Calculated properties

1. ordered TaMoS2.5Te1.5 (#8), P incorporated on the S sublattice (site 3 of 5), 1 in 10: PET-MAD-S 1.6 (machine-learned potential) (remark: doubtful: it includes the strain energy of another functional's geometry) substitutional energy 1.9 eV
2. InGa5Se4S2 (Cm), sheet, 1 layer: PBE+D3(BJ) (remark: doubtful) electron affinity (EA) 3.9 eV
3. Cd2Sb2O7 (#227), neutral Sb monovacancy, 44-atom cell: r²SCAN net magnetic moment of the simulation cell (spin only) 5 μB, largest local magnetic moment (spin contribution) 0.762 μB
4. W2Al (001) (#69), 13.1 Å film: PBEsol work function Φ 5.6 eV
5. Al5GaSb6 (#25): r²SCAN calculated energy band gap 1.3 eV
6. Zr3Cl4F2, two-dimensional crystal: LDA calculated energy band gap 1.1 eV
7. PdRuSi4 (#166), As incorporated on the Si sublattice (10-fold site), 1 in 16: LDA electronic density of states near the Fermi level (within about 0.4 eV) 0.345 states/eV per atom
8. InGaS3 (Cm), (010) surface, 3.8 Å film: MACE-MPA-0 (machine-learned potential) surface energy 0.3 J/m^2